Computed values

- the gas-phase dissociative ionization e⁻ + Ta(NtBu)(OH) → Ta(NtBu)⁺ + OH + 2 e⁻: CCSD(T)//ωB97X-D3(BJ) (remark: not checked against measurements; a ground state's spin is unsure) E$_{th}$ (thermochemical, 0 K) 12.09 eV
- 4H-SiC (P63mc), Pd on Si's site, 4H polytype, charge +2, on the Si site with 4 C at 1.89 to 1.90 Å, atom: C with 3 Si at 1.90 Å and 1 Pd at 2.02 Å, 2.0 Å from the defect: HSE06 ΔSCF on r²SCAN geometries (remark: such values missed their lab check; less sure, as charge may have moved towards the hole) C 1s core-level shift relative to the same site in the perfect crystal 1.72 eV, C 1s core-level binding energy shift relative to the average over C sites in the perfect crystal 1.74 eV
- Nb (Im-3m), in shear on (112) along [11-1], other stresses relaxed: r2SCAN (remark: the structure may change to another form before the highest stress; past the first instability in r2SCAN) min. phonon freq. (31.5% shear strain, small-supercell q-points, excl. Γ acoustic modes, imaginary if < 0) 0.99 THz, min. phonon freq. (38.5% shear strain, small-supercell q-points, excl. Γ acoustic modes, imaginary if < 0) -1.58 THz
- amorphous-phase InGaZnO$_4$, reaction Zn-O + NH3 → Zn-NH2 + H-O of one molecule with one Zn-O bond, at one 1.97 Å bond picked as typical, with the attacked Zn bonded to 5 O, and the leaving O to 1 Ga, 1 Zn and 1 In at angles of 99° and 126° to the bond, with the molecule beside it, before it reacts: r²SCAN+rVV10 (remark: a learned potential made the glass; other bonds change too) partial charge of the attacked zinc from Bader analysis 1.30 e, net Bader charge on the departing O -1.28 e, Bader effective charge of the N atom originating from the molecule -1.45 e, transferred-H Bader charge 0.51 e
- amorphous Ga-Zn oxide (Ga:Zn = 1:2), Zn atom (bonded to 4 O; 3.70 Å from the defect) at an O vacancy with one H 2.1 Å away (charge +1; as H on metal; the missing O was bonded to 3 Ga; the metals nearest to the vacant site are Ga at 1.9 Å, Ga at 2.2 Å, Ga at 2.4 Å, Zn at 2.6 Å and Zn at 2.7 Å): HSE06 on r²SCAN geometries (remark: such values missed their lab check; a learned potential made the glass) ⁶⁷Zn NMR quadrupolar coupling parameter C_Q 18.8 MHz
- wurtzite GaN (P63mc), P on N's site next to a vacancy of N, charge +1, C1 symmetry, local vibrational mode: the highest of 3, in a phonon gap: RPBE at r²SCAN's lattice (remark: its lab check passed, but had no case like this) harmonic frequency 469 cm⁻¹
- GaP (F-43m), Sb on Ga's site at the coherent twin boundary on (111), a rotation twin, charge 0: PBEsol on rescaled r²SCAN geometries (VASP) (remark: not checked against measurements) segregation energy at the site closest to the fault plane (negative = bound) -0.062 eV, minimum segregation energy among sites near the fault, negative if attractive -0.204 eV
- Ge at the symmetric [1$\bar{2}$10] tilt grain boundary with (10$\bar{1}$3) boundary plane in hcp Ru, 0.67 nm² per solute atom: RPBE (remark: only its sign in r2SCAN was checked against measurements) Rice-Wang ΔW$_{sep}$ per solute, most favorable free-surface site on either side of the fracture (< 0 embrittling) -1.39 eV
- ruthenium monosilicide (Pm$\bar{3}$m), (110)[001] shear loading, all other σ$_{ij}$ = 0: r2SCAN (remark: past the first instability in r2SCAN) change in volume when sheared to 14% strain 1.6 %, change in volume when sheared to 17.5% strain 2.4 %, change in volume when sheared to 21% strain 3.3 %, change in volume when sheared to 24.5% strain 4.3 %, change in volume when sheared to 28% strain 5.3 %, change in volume when sheared to 31.5% strain 6.4 %
- NbAl3 (I4/mmm), D022 structure, under a constant hydrostatic pressure of 8 GPa, in tension along [100], other stresses relaxed, stress and strain counted from the hydrostatic state: PBEsol (remark: past the first instability in r2SCAN) tensile stress (true) at 15% extension 25.2 GPa, tensile stress (true) at 15.6% extension 24.3 GPa, tensile stress (true) at 16.2% extension 22.9 GPa, tensile stress (true) at 17.5% extension 3.13 GPa
- bare Mo(110) slab, O atom (bonded to C, and to 2 Mo of the surface; one of 2 alike) of intact adsorbed dicobalt hexacarbonyl tert-butylacetylene, coverage 0.65 × 10¹⁴ cm⁻²: RPBE ΔSCF on r²SCAN+rVV10 geometries (remark: its lab check passed, but had no case like this; partly dissociated, with a bond stretched by over 18%) BE(O 1s) relative to the Fermi edge with single-line experimental calibration 531.30 eV
- gas-phase ligand-exchange reaction Co(CH$_2$CHCH$_2$)(CO)$_3$ + BCl$_3$ → CoCl(CO)$_3$ + BCl$_2$CH$_2$CHCH$_2$: ωB97M-V//ωB97X-D3(BJ) (ωB97X-V for some structures) Eckart tunneling correction factor for the highest transition state on the singlet pathway at 100 °C 1, Eckart tunneling correction factor for the highest transition state on the singlet pathway at 200 °C 1, Eckart tunneling correction factor for the highest transition state on the singlet pathway at 300 °C 1, Eckart tunneling correction factor for the highest transition state on the singlet pathway at 400 °C 1